Calculated properties

With WC, we obtain for MgCd4S5 in I-4m2 a volume of 24.5 Å³/atom.

Calculations on KTlPb2Cl6 in No. 146 with DFT-r2SCAN yield a volume of 33.5 Å³/atom.

Calculations on ScLa in P4/nmm with DFT (LDA) (remark: doubtful) yield a mean Fermi velocity of 2.143 10⁵ m/s.

With TM, we obtain for Au3BiTe4 in No. 12 (keeping the Ag3BiTe4 lattice) a calculated band gap of 0.00 eV.

With r²SCAN+D4, we obtain for LaBrI2 in No. 63 an electron effective mass of 2.31 m_e.

With DFT-PBEsol, we obtain for ordered Hf0.5Ti0.5Ta4Mo in No. 2 a density of states within about 0.4 eV of the Fermi level of 1.228 states/eV per atom, a shear modulus (Hill average) of 59.31 GPa, a Young's modulus (Hill average) of 161.5 GPa, a highest zone-centre vibration of the computed cell of 221.0 cm⁻¹, an energy of mixing from TiTa4Mo and HfTa4Mo in the C2/m structure of 4.821 meV/atom and a Poisson's ratio (Hill average) of 0.361.

Calculations on RbLi2BiBr3Cl3 in P1 with DFT-r2SCAN yield an electron effective mass of 1.07 m_e.

Calculations on Bi3PS2 in No. 71 with DFT-HSE06 yield a volume of 24.9 Å³/atom.

With DFT-HSE06, we obtain for Li2NaInCl6 in No. 146 (-2.4% (10-10) biaxial strain) a calculated smallest direct gap of 5.151 eV, an energy relative to the unstrained cell of 3.728 meV/atom and a mean in-plane stress, positive in tension of -1.139 GPa.

Calculations on PtAu in No. 129 ((2,2) superlattice) with DFT (LDA) yield a volume of 15.6 Å³/atom.

With DFT (LDA), we obtain for Na2CdSbH in No. 123 a formation energy of -0.28 eV/atom.

With AM05, we obtain for In2Ga3P3Te3 in No. 25 (remark: doubtful: it includes the strain energy of another functional's geometry) a formation energy of -0.28 eV/atom.

With DFT-PBEsol, we obtain for KNa2P in No. 225 a formation energy of -0.27 eV/atom.

Calculations on LaYCo in No. 71 (at 4 gigapascals) with DFT-r2SCAN yield a longest distance from Co to its first shell of neighbours of 2.796 Å and a change in volume of -7.897 %.

Calculations on Ba2MgRh in No. 160 with DFT-PBEsol (remark: without LO-TO splitting) yield a highest zone-center phonon of 272 cm-1.

With vdW-DF2, we obtain for Li2TaNbO6 in Amm2 (-0.5% biaxial strain in the (001) plane) a calculated smallest direct gap of 3.018 eV.